| Crystal | Case | Functional | Remark | Segregation energy referenced to the solute's lowest-energy site in bulk Ir (negative values favor segregation) [eV] |
|---|---|---|---|---|
| Hf hopping along the Ir/TiN coincidence interface (Ir(111) ∥ TiN(111), Ti-terminated) | domain-matched at 16:13 surface unit cells, 13.9° twist, TiN carrying strains of 0.8% and 0.8% | RPBE | the same calculation in r2SCAN missed its lab check; an idealized interface; metastable, as the host can rebuild around the defect | 0.02 |
| Ta grain-boundary diffusion in the Σ = 11 (113)[1-10] symmetric tilt GB of FCC Ir | - | r2SCAN | this method missed its lab check | -0.06 |